crystal; symmetry; system; theory; remark; result
ZrTi3Si2Ge2; Pm; -; DFT-r2SCAN; -; ΔE_f -0.75 eV/atom
ZrMoN2; P4/mmm; -; DFT-PBE; -; atomic volume 11.1 Å³ per atom
Ni4Sn3Si; Pm; biaxial ε_∥ = +1.5%, (010) plane; DFT-PBEsol; -; "N(E) within ~0.2 eV of E_F 0.292 states/eV per atom; ΔE vs. the undeformed cell 2.066 meV/atom; average in-plane stress (tensile positive) 1.023 GPa"
WMoS2Te2; P-6m2; -; PBE+D3(BJ); doubtful; "single-crystal elastic constant C44 25.76 GPa; polycrystalline Poisson's ratio ν (Hill average) 0.188"
ScAlGa2N4; R3m; -; DFT-PBE; -; atomic volume 9.9 Å³ per atom
Cd5Zn5S2Te8; Cm; biaxial ε_∥ = -1%, (100) plane; DFT-PBEsol; -; "lattice constant a 35.88 Å; lattice parameter b 4.297 Å; lattice parameter c 7.452 Å; density 5.719 g cm⁻³; nearest-neighbor distance averaged over all atoms 2.590 Å; shortest bond length from Cd to its first coordination sphere 2.509 Å"
TiVWGe6; P2; uniaxial strain ∥ [010]: +1.2%; DFT-PBE; -; "N(E) within ~0.2 eV of E_F 0.480 states/eV per atom; ΔE vs. the undeformed cell 2.150 meV/atom; longitudinal stress in uniaxial tension (+) or compression (−) 3.834 GPa"
Sn4SSe2Te; Pmmm; -; DFT-r2SCAN; -; "lattice constant a 4.267 Å; lattice parameter b 6.095 Å; lattice parameter c 8.521 Å; density 5.937 g cm⁻³; nearest-neighbor distance averaged over all atoms 2.971 Å; shortest bond length from S to its first coordination sphere 2.893 Å"
PbSnSSe; R3m; biaxial ε_∥ = -1.6%, (0001) plane; DFT-PBEsol; -; strain perpendicular to the (0001) plane 1.728 %
Mg3SSe2; I-4m2; -; revPBE+D3(BJ); -; lowest ω_opt(Γ) (< 0 if imaginary) 61.41 cm⁻¹
NiAs-type PtBi; P63/mmc; -; PET-MAD-S 1.6 (machine-learned potential); -; ΔE_f -0.28 eV/atom
TaMo2GeSi5; Cm; -; DFT-r2SCAN; -; N(E) within ~0.2 eV of E_F 0.289 states/eV per atom